Calculated properties

We ran r2SCAN+rVV10 on Ag2Te3 (R-3m) and found that its D_calc is 7.82 g cm⁻³, its decomposition energy (negative if stable) is 59 meV/atom, its E_coh is 2.76 eV atom⁻¹ and its D(E_F) is 0.53 per eV per atom.
When monoclinic ordered Mg0.5Cd0.5P2 (No. 7) is calculated with r2SCAN+rVV10, the average volume per atom is 23.0 A^3/atom.
When 1T-IrTe2 is calculated with rev-vdW-DF2, the ΔE_f is -0.24 eV atom⁻¹.
We ran DFT-r2SCAN on trigonal Rb2Au5In8 (No. 164) and found that its ΔE_f is -0.29 eV atom⁻¹.
We ran r2SCAN+rVV10 on tetragonal SrSe3 (No. 81) and found that its D_calc is 5.24 g cm⁻³, its decomposition energy (negative if stable) is 54 meV/atom and its E_coh is 3.65 eV atom⁻¹.
We ran DFT-r2SCAN on Mg7ZnO8 (P4/mmm) and found that its elastic shear modulus is 126 GPa and its Young modulus is 303 GPa.
When rhombohedral MgGe3Se4 (No. 160) is calculated with DFT-HSE06, the computed minimum vertical gap between the valence and conduction bands is 0.52 eV.
We ran r2SCAN+rVV10 on rhombohedral CoMoN3 (No. 148) and found that its elastic shear modulus is 127 GPa and its Young modulus is 327 GPa.
We ran DFT-r2SCAN on FeCoP2 (Pmn21) and found that its ΔE_f is -0.48 eV atom⁻¹.
We ran r2SCAN+rVV10 on cubic Y3BiMgSe3 (No. 221) and found that its bulk modulus B is 68 GPa.
We ran r2SCANh on GeNbWO5N (Cc) and found that its computed energy gap including spin-orbit interaction is 1.84 eV and its decomposition energy (negative if stable) is 113 meV/atom.
We ran r2SCANh on antifluorite Mg2Sn (No. 225) and found that its computed band gap is 0.52 eV. Experimentally, it has a band gap of 0.33 eV (0 K, indirect).
When cubic LaY3Sb4 (No. 221) is calculated with DFT-r2SCAN, the bulk modulus B is 61 GPa.
When YTiRuO6 (C2/m) is calculated with DFT-r2SCAN, the bulk modulus B is 166 GPa.
When CsTaO3 (P4mm) is calculated with r2SCAN, for one domain at 0 K, the absolute c-axis piezoelectric strain coefficient d_33 is 6.5 pC/N.
When monoclinic Tl3Ir5Te10 (No. 12) is calculated with DFT-r2SCAN, the elastic shear modulus is 21 GPa and the Young modulus is 53 GPa.
We ran linear response in r2SCAN on orthorhombic ordered ScSe0.75S0.25 (No. 65) (spin-orbit: if heavy) and found that its electron-phonon mass enhancement parameter λ is 0.53.
When cubic perovskite SrGeO3 (temperature: 300, bands: hse06, carriers: electrons, doping: 19) is calculated with strained cells' levels (r2SCAN, without spin-orbit coupling), the electron deformation potential is 12.0 eV.
When Ba4TiTa3O12 (P4/mmm) is calculated with DFT-r2SCAN, the ΔE_f is -3.23 eV atom⁻¹.
We ran r2SCAN+rVV10 on the rhombohedral SrSb2Te4(0001) surface (No. 166) and found that its VBM depth below vacuum is 5.45 eV.
We ran DFT-HSE06 on monoclinic SnGeSi4 (No. 10) and found that its computed band gap is 0.59 eV.
We ran an optimally tuned hybrid (PBE-based, with a spin-orbit correction) on PtSe2 (R-3m) and found that its computed band gap indirectness (E_dir − E_g) from the optimally tuned hybrid is 0.34 eV.
When the orthorhombic Cs2CdSnTe4(013) surface (No. 70) is calculated with r2SCAN+rVV10, the surface formation energy is 0.22 J/m2.
We ran DFT-HSE06 on triclinic Cd2Sn5O9Te2 (No. 1) and found that its computed band gap is 1.72 eV.